DFT-r2SCAN predicts that niobium replacing germanium in rutile GeO₂ (P4₂/mnm, No. 136) (charge-state-specific ground-state geometry) (remark: the supercell may bias an open shell's anisotropy; not checked against measurements) has a rate of change of formation energy with (001) in-plane biaxial tensile strain at charge 0 of -90 meV/% and a ∂E_form/∂ε for [100] uniaxial loading with free lateral relaxation, tensile strain positive, charge 0 of -24 meV/%.
DFT-HSE06 gives Re on Mg's site in MgO (Fm-3m) (in its lowest form at each charge) (remark: the supercell may bias an open shell's anisotropy; not checked against measurements) a minimum dE_f/dε over defect orientations for biaxial tensile strain in the (001) plane, q = +1, EF at the VBM of -68 meV/%, a largest (most positive) strain derivative of the formation energy among defect orientations, (001) biaxial tension, charge state +1, Fermi level at the valence band maximum of -40 meV/%, a strain derivative of the defect formation energy for uniaxial stress along [110] (tensile strain positive), charge state +1, EF at the VBM, minimum over defect orientations of -33 meV/% and a max. dE_f/dε over orientations (uniaxial stress ∥ [110], tensile ε > 0, q = +1, EF = E_VBM) of -19 meV/%.
DD-r2SCAN gives C on O's site next to Y on Hf's site in HfZrO4 (Pc) (an ordered alloy, in its lowest form at each charge) (remark: the pair may not be bound; the supercell may bias an open shell's anisotropy; not checked against measurements) a rate of change of the formation energy with equibiaxial tensile strain in (001), charge -2, Fermi level at the top of the valence band of -251 meV/% and a formation energy strain slope, uniaxial tension ∥ [100], q = -2, EF − E_VBM = 0 of -35 meV/%.
DFT-HSE06 gives Nb on Hf's site in monoclinic HfO2 (P21/c) (in its lowest form at each charge) (remark: the supercell may bias an open shell's anisotropy; not checked against measurements) a rate of change of formation energy with (001) in-plane biaxial tensile strain at charge 0 of 40 meV/% and a ∂E_form/∂ε for [100] uniaxial loading with free lateral relaxation, tensile strain positive, charge 0 of 10 meV/%.